Task: estimate the r²SCAN molecular dynamics result for the recoil ejection of N from the surface of initially bare Cu(110), then modified (added N: 1.4 per nm²) (kick along the outward normal to the N atom, which has 5 N-Cu bonds to the surface and is outermost, 0.72 nm² cell at 0 K) (remark: not checked against measurements).
Answer: outward kinetic energy left to the N once it has escaped (estimated after a recoil of 4.789 eV) 0.12 eV and outward kinetic energy left to the N once it has escaped (estimated after a recoil of 6.645 eV) 2.04 eV